- amorphous SiO2 with 4.1×10¹⁴ OH/cm², reaction [C4H9O3P]H* + Ru(EtCp)2 → [C4H9O3P]Ru(EtCp)* + EtCpH (Ru(EtCp)2 = bis(ethylcyclopentadienyl)ruthenium) at a full inhibitor layer of butylphosphonic acid (bound by BuPO3H2 + OH* → PC4H10O3* + H2O; 3.4 per nm²), simulation cell cross-section 1.45 nm²: ωB97M-V//r2SCAN+rVV10 (remark: not checked against measurements; one patch of a glass that a learned potential made; the slab has a lower form) reaction energy from the separated reactants to the adsorbed products 0.75 eV
- CHCHC adsorbate on Ru(10-15): rev-vdW-DF2 shortest adsorbate-to-substrate C–Ru bond distance 1.99 angstrom, r_max(C–C), adsorbate-internal bonds 1.44 angstrom, C–H bond length in the adsorbate 1.10 angstrom
- a-InGaZnO4 (cooling rate 270 K/ps), O atom (bonded to 1 In, 1 Ga and 1 Zn; 3.65 Å from the defect) at an O vacancy holding two H (charge 0; as two H on metals; the missing O was bonded to 2 In, 1 Ga and 1 Zn; nearest metals Ga at 1.8 Å, In at 2.2 Å, In at 2.3 Å, Zn at 2.3 Å and In at 3.6 Å): r2SCAN (remark: not checked against measurements; a learned potential made the glass; with the core hole its sign may differ) initial-state O 1s core-level binding energy shift relative to the O average in the defect-free film -0.51 eV, initial-state ΔBE(O 1s) vs. the same atom without the defect -0.17 eV
- P21/c monoclinic Hf0.5Zr0.5O2 with 6.25% Al and 6.25% Y cation-site substitution and 3.12% compensating O-site vacancies, σ = 0, single SQS configuration, Hf14Zr14Al2Y2O62: r2SCAN+rVV10 orientationally averaged static dielectric constant, clamped cell 18.0, minimum principal value of the static relative permittivity tensor at fixed strain 15.5, intermediate principal static dielectric constant (strain-clamped) 18.7, maximum principal static dielectric constant, strain-clamped 19.6
- TiO2 in the anatase structure with Ti-site substitution of 2 Te per 8 f.u., one SQS supercell, lattice and ions fully relaxed: PBEsol (remark: the same calculation in r2SCAN+rVV10 missed its lab check; these methods wrongly put other TiO2 phases below rutile) total-energy difference (this phase minus rutile) -71.3 meV per formula unit
- gas-phase reaction SbMe2Ph → SbMe2 + Ph: CCSD(T)//PBE0-D3(BJ) (remark: not checked against measurements) bond strength as the dissociation enthalpy at T = 298 K 294.1 kJ mol⁻¹
- hydrogen interstitial (H_i) in a-In-Ga-Zn-O with In:Ga:Zn = 5:1:3: HSE06 (relaxed in HSE06) (remark: a learned potential made the glass; not checked against measurements; the RPA puts such levels lower in energy) site-to-site spread (1σ) in the (+1/-1) defect level with only the hydride included in charge state -1 0.19 eV
- tetragonal In4PbBi3 (I4/mcm), r2SCAN-relaxed structure: LAK (remark: without dispersion, so weakly bound layers or chains may lie too far apart) ρ₀λ product along a (constant mean free path approximation) 17.8 ×10⁻¹⁶ Ω m², resistivity–mean free path product for transport along c, constant-λ approximation 58.1 ×10⁻¹⁶ Ω m², ratio λ/⟨σ⟩ of mean free path to direction-averaged conductivity (constant λ) 23.2 ×10⁻¹⁶ Ω m²